DFT results

Within r2SCAN+rVV10, the band of the symmetric N-H stretch of weakly hydrogen-bonded NH2 bonded to Si (one mode per cell) at the reacting site before the step N-HfCl(NH2)2* + NH3 → N-Hf(NH2)3* + HCl (earlier: HfCl4 binds at N-H and loses Cl as HCl, then NH3 replaces the grafted group's Cl with NH2, releasing HCl (twice)) on (0001)-oriented β-Si3N4 with 6.0 NH2 and 6.0 NH surface species per nm² (1.5 nm² cell) (remark: such values missed their lab check in r2SCAN+rVV10; rough for a hydrogen-bonded group) is found to have a 0→1 transition wavenumber (Morse oscillator estimate) of 3337 cm-1.
The band of the S-H stretch of SH bonded to Ge (mixed with the S-H stretch of weakly hydrogen-bonded SH bonded to Ge; 2 modes per cell) at the reacting site before the step S-H* + Hf(NMe2)4 → S-Hf(NMe2)3* + HNMe2 on 2×1-reconstructed (100) face of germanium with each row consisting of identically oriented SH–Ge–Ge–H dimers (1.3 nm² cell) was studied in r2SCAN+rVV10 (remark: rough for a hydrogen-bonded group), where its 0→1 transition wavenumber (Morse oscillator estimate) equals 2516 cm-1.
Within r2SCAN+rVV10, the band of the N-H stretch of weakly hydrogen-bonded NH bonded to three Al (one mode per cell) at the reacting site before the step O-H* + HfCl4 → O-HfCl3* + HCl on AlN(10-10) with 1 ML OH atop surface Al and 1 ML H atop surface N (one per site) (0.9 nm² cell) (remark: rough for a hydrogen-bonded group) is found to have a 0→1 transition wavenumber (Morse oscillator estimate) of 3171 cm-1.
The band of the O-H stretch of weakly hydrogen-bonded OH bonded to Si (the higher in wavenumber of 2 such; one mode per cell) at the reacting site before the step O-HfI3* + H → O-HfI2* + HI (earlier: HfI4 binds at O-H and loses I as HI) on α-cristobalite SiO2(101) slab bearing 4.9 single silanols (≡Si-OH) per square nanometer of surface (1.6 nm² cell) was studied in r2SCAN+rVV10 (remark: such values missed their lab check in r2SCAN+rVV10; rough for a hydrogen-bonded group), where its 0→1 transition wavenumber (Morse oscillator estimate) equals 3511 cm-1.
Within r2SCAN+rVV10, the band of the O-H stretch of hydrogen-bonded OH bonded to three Hf (one mode per cell) at the reacting site after the step N-H* + HfCl4 → N-HfCl3* + HCl on aminated monoclinic HfO2(001) with surface densities of 3.8 bridging NH2/nm² and 3.8 bridging OH/nm² (1.1 nm² cell) (remark: such values missed their lab check in r2SCAN+rVV10; the product may have lower forms; rough for a hydrogen-bonded group) is found to have a 0→1 transition wavenumber (Morse oscillator estimate) of 3325 cm-1.
Within r2SCAN+rVV10, the band of the O-H stretch of weakly hydrogen-bonded OH bonded to three La (the lower in wavenumber of 2 such; one mode per cell) at the reacting site before the step O-H* + MoO2Cl2 → O-MoO2Cl* + HCl on hydroxylated (0001) face of La2O3 in the hexagonal phase with an areal density of 10.0 OH per nm² (1.2 nm² cell) (remark: such values missed their lab check in r2SCAN+rVV10; one of several forms of this termination; rough for a hydrogen-bonded group) is found to have a 0→1 transition wavenumber (Morse oscillator estimate) of 3526 cm-1.
The band of the O-H stretch of hydrogen-bonded OH bonded to two Al (the lower in wavenumber of 2 such; one mode per cell) on amorphous Al2O3 with 7.2 OH per nm² (1.1 nm² cell) was studied in r2SCAN+rVV10 (remark: such values missed their lab check in r2SCAN+rVV10; one small patch, and a learned potential made the glass; rough for a hydrogen-bonded group), where its 0→1 transition wavenumber (Morse oscillator estimate) equals 3190 cm-1.
The band of the O-H stretch of weakly hydrogen-bonded OH bonded to three In (one mode per cell) at the reacting site after the step O-H* + HfCl4 → O-HfCl3* + HCl on hydroxylated bixbyite-phase In2O3(111) with 3.4 × 10¹⁴ bridging OH per cm² (1.8 nm² cell) was studied in r2SCAN+rVV10 (remark: such values missed their lab check in r2SCAN+rVV10; the product may have lower forms; rough for a hydrogen-bonded group), where its 0→1 transition wavenumber (Morse oscillator estimate) equals 3446 cm-1.